Formula & Symmetry & System & Functional & Remark & Result \\
\hline
Y$_{3}$NO$_{3}$ & R$\bar{3}$m & neutral missing O atom, pure-element reservoirs, 28-atom supercell & MACE-MPA-0 (machine-learned potential) & - & formation energy 6.65 eV \\
Ti-Nb-Sn compound TiNbSn$_{4}$ & I4/mcm & Mo-for-Nb substitution, site fraction 1/4 & TM & doubtful: it includes the strain energy of another functional's geometry & substitution energy 0.08 eV \\
Pd-Ag-Zn compound Pd$_{2}$AgZn & Fm$\bar{3}$m & Co-for-Pd substitution, site fraction 1/16 & PBEsol+DMFT & - & largest lasting moment of a d shell in the paramagnet 1.352 μB; largest instantaneous moment of a d shell 1.696 μB \\
AgCu & P4/mmm & - & vdW-DF-C09 & doubtful: it includes the strain energy of another functional's geometry & formation energy 0.04 eV/atom \\
hafnium cobalt boride Hf$_{2}$Co$_{6}$B & Fm$\bar{3}$m & - & PET-OMat-S (machine-learned potential) & - & shear modulus (Hill average) 99.91 GPa; Young's modulus (Hill average) 256.8 GPa; elastic constant C11 324.7 GPa; elastic constant C12 136.1 GPa; elastic constant C44 103.8 GPa; Poisson's ratio (Hill average) 0.285 \\
Ca$_{4}$BiSb$_{3}$O$_{14}$ & C2/m & - & PBEsol & - & formation energy -2.14 eV/atom \\
HfNbCS(11$\bar{2}$0) surface & P$\bar{6}$m2 & 8.3 Å slab & PET-OMat-S (machine-learned potential) & - & surface energy 2.04 J/m2 \\
C15 NbCr$_{2}$ & Fd$\bar{3}$m & - & LAK & - & density of states within about 0.4 eV of the Fermi level 0.958 states/eV per atom \\
HfPd2P2 & P-3m1 & neutral Pd vacancy, 30-atom cell & HSE06 & - & density of states within about 0.4 eV of the Fermi level 0.469 states/eV per atom \\
Cd5S2Te3 & Imm2 & (100) surface, 8.8 Å film & HISS & - & calculated band gap 2.68 eV \\
Na5InS4 & P21/m & Al substituting for In, 1 in 4 & r2SCAN & - & calculated widest gap near the Fermi level 2.743 eV; calculated gap between filled and empty levels 2.743 eV \\
Sr-Mg-Sn compound Sr$_{2}$Mg$_{6}$Sn$_{3}$ & P31m & neutral Sn antisite on the Sr site, 33-atom host supercell & r2SCAN+rVV10 & - & density of states within about 0.4 eV of the Fermi level 0.312 states/eV per atom \\
B$_{4}$NP$_{2}$As & Cm & - & LDA & - & density of states within about 0.4 eV of the Fermi level 0.055 states/eV per atom \\
indium cadmium titanium chloride InCdTiCl$_{6}$ & P312 & (11$\bar{2}$0) facet, 9.9 Å slab & HSE06 & - & calculated band gap 2.75 eV \\
Mg-Pt-Cu compound Mg$_{4}$PtCu & I422 & - & r2SCAN & - & volume 18.1 Å³/atom \\
titanium niobium nitride TiNb$_{2}$N$_{3}$ & P$\bar{6}$m2 & neutral missing Nb atom (site 3 of 3), pure-element reservoirs, 48-atom supercell & r2SCAN & - & formation energy 3.23 eV \\